DFT results

Calculations on Sc₂RhIn (Fm3̄m) (spin-orbit: if heavy) with r2SCAN meta-GGA yield an ω_log (r2SCAN, with any SOC correction) of 6.2 meV, a clean-limit London penetration depth (r2SCAN, with any spin-orbit correction) of 55 nm, a clean-limit coherence length (r2SCAN, with any SOC correction) of 146 nm, a r2SCAN Fermi-surface spread of the superconducting gap Δk, including any spin-orbit correction of 22 % and a product λ⟨ω²⟩ of EPC constant and mean square phonon frequency of 84.3 meV².
Calculations on NbPd7 (C2/m) (spin-orbit: if heavy) with r2SCAN meta-GGA yield an ω_log (r2SCAN, with any SOC correction) of 14.3 meV and a λep⟨(ħω)²⟩ in r²SCAN, including any correction for spin–orbit coupling of 75 meV².
With r2SCAN meta-GGA, we obtain for Sc4ZrN4 (Cm) (spin-orbit: if heavy) an ω_log (r2SCAN, with any SOC correction) of 40.0 meV, a clean-limit London penetration depth (r2SCAN, with any spin-orbit correction) of 61 nm, a clean-limit coherence length (r2SCAN, with any SOC correction) of 3585 nm and a λep⟨(ħω)²⟩ in r²SCAN, including any correction for spin–orbit coupling of 703 meV².
With r2SCAN meta-GGA, we obtain for fluorite-type CoSi2 (Fm-3m) (spin-orbit: if heavy) an ω_log (r2SCAN, with any SOC correction) of 27.4 meV, a clean-limit London penetration depth (r2SCAN, with any spin-orbit correction) of 36 nm, a clean-limit coherence length (r2SCAN, with any SOC correction) of 1999 nm and a λep⟨(ħω)²⟩ in r²SCAN, including any correction for spin–orbit coupling of 438 meV².